According to r2SCAN, an O atom (bonded to 1 In, 1 Ga and 2 Zn; 3.63 Å from the defect) at an O vacancy (charge 0; the missing O was bonded to 2 In and 1 Ga; nearest metals Ga at 1.1 Å, In at 2.0 Å, In at 3.0 Å, Zn at 3.2 Å and In at 3.6 Å) in amorphous InGaZnO4 generated with a cooling rate of 270 K/ps (remark: such values missed their lab check; a learned potential made the glass; includes a lasting rearrangement of the glass; the sign means little, as η is near 1) has a quadrupole coupling C_Q of ¹⁷O of 2.85 MHz and a field-gradient asymmetry η of 0.92.